Simulation summary

When CrZr$_{2}$HfC$_{4}$ in P$\bar{1}$ (C2/m order) is calculated with PBEsol, the calculated energy gap is 0.00 eV.
When ordered Cs$_{0.75}$Rb$_{0.25}$I in Im$\bar{3}$m is calculated with PBEsol, the reciprocal of the direction-averaged inverse hole effective mass is 1.017 m_0, the G$_{H}$ is 7.91 GPa, the polycrystalline Young's modulus (Hill) is 19.72 GPa, the c$_{11}$ is 25.84 GPa and the c$_{12}$ is 6.56 GPa.